Calculated properties

initially bare Si(100), with buckled dimers (p(2×2)), after adding 13.5 F per nm², one impact of a neutral 5 eV Cl atom, incident along the normal, aimed at a point 0.1 Å from the highest Si atom, on a line that passes 1.30 Å from F 0.8 Å above the top and 1.50 Å from F 0.6 Å above the top, slab at 0 K by r²SCAN molecular dynamics (remark: one trajectory, not a mean) => kinetic energy of the atoms remaining in or on the target in the last MD frame (254 fs) 3.14 eV, potential energy change at the end of the simulation (254 fs) 1.47 eV, energy lost to the surrounding solid (modeled as damping) by the end of the simulation at 254 fs 0.45 eV
TiO2:Sb,Li (rutile, 3 Sb_Ti + 1 Li_Ti in 16 f.u.), most stable configuration found, fully relaxed cell, C2 symmetry by r²SCAN+rVV10 (remark: not checked against measurements; the rutile cell can't hold a distortion that may lower it) => ⟨Ti–X⟩ bond length 1.948 Å, shortest nearest-neighbour bond length at Ti sites 1.813 Å, effective coordination number (ECoN) of Ti 5.7, maximum displacement d_max of Ti from its ideal site 0.14 Å, ⟨Sb–X⟩ bond length 1.980 Å, shortest nearest-neighbour bond length at Sb sites 1.937 Å
oxygen vacancy (V_O) close to the interface between amorphous HfO2 and amorphous Al2O3, within a-HfO2, 4.1 Å beyond interface 1, first shell of 3 Hf by TASK (remark: one site in one model; shallow levels aren't counted; a lower structure may be missing) => equilibrium charge state for EF = E_VBM of a-HfO2 2 e, equilibrium charge state at EF = EC in a-HfO2 -2 e
a single Mn adatom on Ta(110) under 3% of biaxial compression by transition-state theory on RPBE with r²SCAN+rVV10's prefactor (remark: not checked against measurements) => site-to-site jump frequency per path along the easiest direction at 25 °C 5.7e+07 s⁻¹, site-to-site jump frequency per path along the easiest direction at 100 °C 4.9e+08 s⁻¹, site-to-site jump frequency per path along the easiest direction at 250 °C 5.6e+09 s⁻¹, site-to-site jump frequency per path along the easiest direction at 400 °C 2.2e+10 s⁻¹
the reaction HCOOH* → HCOO* + H* on Ir(211) precovered with 1.8 CH2CHCH2 per nm², 1.09 nm² cell by harmonic transition-state theory on rev-vdW-DF2 (remark: this method missed its lab check on clean surfaces' barriers; the barrier may be too low, as DFT didn't follow the whole path) => log₁₀ of the forward rate constant kf (s⁻¹) at 200 °C 12.0, log₁₀ of the forward rate constant kf (s⁻¹) at 300 °C 12.3, log₁₀ of the forward rate constant kf (s⁻¹) at 400 °C 12.5, common logarithm of the rate constant of the back reaction in s⁻¹ per site, at 300 °C and unit coverages 1.5
hydroxylated hexagonal La2O3(0001) surface at a coverage of 10.0 OH nm⁻², O atom (in C2H3O2; bonded to C, and to 2 La of the surface; accepting an H bond from O) of the adsorbed product of the step OH* + AcOH → OAc* + H2O, at a coverage of 0.83/nm² by r²SCAN ΔSCF on r²SCAN+rVV10 geometries (remark: its lab check passed, but had no case like this; one of several forms of this termination; the surface is metastable, as it has a lower form; the substrate's O line converged slowly; the product may have lower forms) => O 1s CLS in the initial-state approximation, relative to the substrate peak 2.16 eV
planar-constrained hexagonal h-AlN with 8.33% of the cations replaced by Mg and 8.33% by Hf, on a wurtzite-phase (0001) template at +3% epitaxial strain, single quasirandom Al40Mg4Hf4N48 supercell by DFT (PBEsol) (remark: not checked against measurements) => unit-cell dimension a 3.275 Å, c-axis lattice constant 4.324 Å
IrAl(001)/PbZr0.5Ti0.5O3(001)/IrAl(001) capacitor (P4mm film, Ir-terminated electrodes) under short-circuit boundary conditions, 16 cation planes thick, ending in (Zr,Ti)O2 below and PbO above, ordered alloy, CsCl-type IrAl strained to fit the film, abrupt single-domain model, polarized toward the top interface, planes counted from the interface that the polarization points away from by r²SCAN+rVV10 (remark: not checked against measurements; the electrode is strained by up to 5.7%) => local density of states at the Fermi energy in cation plane 7 3.5e-07 per eV per cation, local density of states at the Fermi energy in cation plane 8 2.1e-08 per eV per cation, local density of states at the Fermi energy in cation plane 9 3.5e-07 per eV per cation, local density of states at the Fermi energy in cation plane 10 3.1e-07 per eV per cation, local density of states at the Fermi energy in cation plane 11 7.7e-06 per eV per cation, local density of states at the Fermi energy in cation plane 12 2.1e-05 per eV per cation
(101)-oriented α-cristobalite SiO2 with a single-silanol surface concentration of 4.9 × 10¹⁴ cm⁻², C atom (in a molecule with no bond to the surface; bonded to 3 H and C; one of 2 alike) of intact adsorbed SiHMe(OEt)2, at a coverage of 0.61/nm² by PBEsol ΔSCF on r²SCAN+rVV10 geometries (remark: not checked against measurements) => core-level C 1s binding-energy shift (relative to C bonded to 3 H and C in gaseous SiHMe(OEt)2) -0.13 eV
h-boron nitride, substitutional Be on the B site complexed with substitutional C on the N site, q=0, S=1, approx. C2v, expt. lattice by DD-PBE0 on HSE06 geometries (remark: the ground state is unsure) => total boron spin population 0.15 electrons, total beryllium spin population 0.18 electrons, total carbon spin population 1.26 electrons, total nitrogen spin population 0.40 electrons
SiGe (F-43m) with 6.25% of the Si atoms replaced by O (1.5×10²¹ cm⁻³), ordered alloy, periodic array of neutral dopants, at the undoped r2SCAN lattice, site symmetry mm2, no spin-orbit coupling by HSE06 on r²SCAN geometries (remark: not checked against measurements) => calculated host Eg without dopants 1.091 eV
Zr(C2H5)Cl3 adsorbed on Al-terminated D023-ZrAl3(110) by rev-vdW-DF2 => smallest bond length between Zr of the adsorbate and Al of the surface 2.92 Å, shortest bond from adsorbate Zr to surface Zr 2.98 Å, smallest bond length between C of the adsorbate and Al of the surface 2.21 Å, smallest bond length between Cl of the adsorbate and Al of the surface 2.39 Å, intra-adsorbate Zr–C bond length 2.48 Å, intra-adsorbate Zr–H bond length 2.17 Å
MFM capacitor at V = 0 (film: Pca21 Hf0.5Zr0.5O2 (001), both electrodes: TaN (111) with Ta termination), 8 cation planes thick, ordered alloy, rock-salt TaN strained to fit the film, abrupt single-domain model, polarization counted from cubic fluorite, with 1/2 O added and 1/2 H added for each outermost cation at its top interface by spin-polarized r²SCAN+rVV10 on geometries relaxed without spin (remark: not checked against measurements; an electrode reconstructed) => energy difference between polarization states (up minus down) 0.10 J/m^2
the aqueous equilibrium [Ru(C3H4N2)(H2O)5]²⁺ + C3H4N2 ⇌ [Ru(C3H4N2)2(H2O)4]²⁺ + H2O, ligand, in any protonation state: imidazole by r²SCAN-D4/SMD//B3LYP-D4 with no outer waters (remark: the same calculation in ωB97M-V/SMD missed its lab check; the method's mean absolute error on like measurements is 10.1 log units) => lg K for complex formation at 25 °C 11.6
Ga-Zn-O in the amorphous phase (Ga:Zn at. ratio 5:1), H atom (neighbours Ga at 1.58 Å (which has 3 O); nearest O at 2.60 and 2.60 Å) at an O vacancy with one H 2.4 Å away (charge -1; as H on metal; the missing O was bonded to 2 Ga and 1 Zn; the metals nearest to the vacant site are Ga at 1.5 Å, Zn at 1.7 Å, Ga at 2.1 Å, Ga at 2.6 Å and Ga at 2.9 Å) by DFT (r2SCAN) (remark: such values missed their lab check, which had only other elements; a learned potential made the glass; metals trap two of the electrons) => NQCC C_Q for ²H 0.069 MHz, electric-field-gradient (EFG) asymmetry η 0.08
ordered Mg0.5Zn0.5O (space group Pmc21), substitutional Cr on the Zn site, ordered alloy by r²SCAN with HSE06 band edges (remark: an unsure finite-size correction; this method missed its lab check on levels) => zero-phonon line (ZPL) for hole capture at q = +1 1.97 eV, relaxation energy for hole capture in charge state +1 1.21 eV, mean phonon energy ħω for hole capture at q = +1 68 meV, lower bound to the Huang-Rhys S factor for hole capture at a centre in charge state +1 17.9, classical hole capture barrier (q = +1) 0.12 eV, full width at half maximum of the emission band at 300 K for hole capture at charge +1 0.73 eV